r²SCAN gives Bi_Po in trigonal La2S2Po (P-3m1, No. 164) (1-in-6 replacement) a lattice constant a of 4.754 angstrom, a unit-cell parameter c of 8.017 angstrom, an average bond length at the dopant site (6 nearest neighbors) of 3.511 angstrom and a relative change in volume per atom of 0.227 %.
r²SCAN gives Zn substituting for Cu in Hf4PdCu (Cmmm) (1 in 6) a lattice constant a of 4.499 angstrom, a lattice constant b of 11.32 angstrom, a unit-cell parameter c of 4.489 angstrom, an average bond length at the dopant site (12 nearest neighbors) of 2.981 angstrom and a relative change in volume per atom of 0.382 %.